diffusion of the pair of substitutional P and a vacancy on Al sites along the Σ3 (111)[1-10] symmetric tilt grain boundary in CsCl-type RhAl by DFT (PBEsol) (remark: not checked against measurements) → migration energy along [1-10] 1.74 eV, migration energy along [11-2] 1.74 eV, lowest-direction migration energy relative to bulk -0.60 eV, migration barrier in the easiest direction minus the bulk's, plus the segregation energy -2.51 eV
SiBr3N(CH3)2 adsorbed on Si-terminated ZrSi2(021) (axes c < a < b) by optB88-vdW//rev-vdW-DF2 (remark: the same calculation in rev-vdW-DF2 missed its lab check on binding energies) → harmonic ΔG_ads at 200 °C, 10 Pa 0.52 eV, harmonic ΔG_ads at 300 °C, 10 Pa 0.80 eV, harmonic ΔG_ads at 400 °C, 10 Pa 1.09 eV
clean NiAl(110) surface, ordered monolayer of the sulfonic acid C8H18O3S (R-SO3H → RSO3* + ½ H2, R = octyl) by optB88-vdW on rev-vdW-DF2 geometries (remark: not checked against measurements; a small difference, which magnifies errors) → grafting energy per additional molecule between grafting densities of 3.46 and 4.33 nm⁻² (negative = favourable) -2.9 eV
Ni(PF3)4(ads) → Ni(PF3)3(ads) + PF3(ads) on mixed-terminated (Ni/Si) NiSi(111) by harmonic transition-state theory on optB88-vdW//rev-vdW-DF2 (remark: the same calculation in rev-vdW-DF2 missed its lab check on barriers) → common logarithm of the reaction probability per molecule striking the surface from the gas at 300 °C -7.4